At the PBEsol level, ordered Hf0.5Ti0.5Sn (P4/mmm) shows a theoretical bandgap energy of 0.00 eV.
According to HSE06, AlTa8 (I4/mmm) (+1% biaxial strain in the (001) plane, other dimensions held) has a theoretical bandgap energy of 0.00 eV.